| Crystal | Space group | Functional | Remark | Formation energy [eV per atom] |
|---|---|---|---|---|
| Zn2AsBr | R3m | DFT-PBEsol | doubtful: it includes the strain energy of another functional's geometry | -0.34 |
| ordered W0.25Mo0.75Se1.5Te0.5 | Pm | SevenNet-l3i5+D3(BJ) (machine-learned potential) | - | -0.54 |